Simulation summary

A bismuth dopant on a tellurium site (Bi_Te) in ordered InTe0.25Se0.5S0.25 in P3m1, #156 (on 1 of 4 sublattice sites) was studied in SevenNet-0+D3(BJ) (machine-learned potential), where its substitution energy equals 1.05 eV.
Experiment gives CdS (P63mc) an electron affinity of 4.5 eV. wurtzite CdS (11-20) (d_slab = 6.2 Å) was studied in PBE+D3, where its electron affinity equals 3.86 eV.
Within MACE-MPA-0+D3(BJ) (machine-learned potential), an iron dopant on a gallium site (Fe_Ga) in ordered In0.5Ga0.5Te in P-6m2, #187 (on 1 of 8 sublattice sites) is found to have a substitution energy of 1.64 eV.
Within DFT-PBEsol, α-ThSi2-type LaSi2 is found to have a density of states within about 0.4 eV of the Fermi level of 0.495 states/eV per atom.
ordered In0.75Ga0.25Se in P3m1, #156 was studied in PBE+D3(BJ), where its lattice constant a equals 3.963 Å and its lattice constant c equals 16.59 Å.
Within MACE-MPA-0 (machine-learned potential), the neutral tellurium vacancy (V_Te) in ordered Mg0.25Zn0.75S0.75Te0.25 in P3m1, #156 (32-atom supercell, referenced to the pure elements) is found to have a formation energy of 2.45 eV.
ordered In0.5Ga0.5AlO3 in Cm, #8 was studied in rSCAN (remark: doubtful: it includes the strain energy of another functional's geometry), where its formation energy equals -2.63 eV/atom.
Within HSE06@PBE, ordered Sn0.5Ge0.5Se (110) in Cmc2_1, #36 (d_slab = 8.3 Å) is found to have a calculated band gap of 1.24 eV.
Within DFT-PBE, a (110) slab of TiAuAg2 intermetallic in P4/mmm, #123 (d_slab = 7.1 Å) is found to have a density of states within about 0.2 eV of the Fermi level of 0.797 states/eV per atom, a spin polarisation near the Fermi level of 39.48 % and a largest spin moment on one atom of 1.197 μB.
A (11-20) slab of SrAlSi (strontium aluminum silicide) in P-6m2, #187 (d_slab = 4.2 Å) was studied in r2SCAN+D4, where its work function equals 3.44 eV.
Within DFT-PBE, the (010) surface of M'-YTaO4 in P2/c (5.5 Å film) is found to have a surface energy of 0.53 J/m2.
The (110) surface of FeCoB in Fmmm (7.1 Å film) was studied in LDA (VWN) (remark: doubtful: it includes the strain energy of another functional's geometry), where its surface energy equals 3.27 J/m2.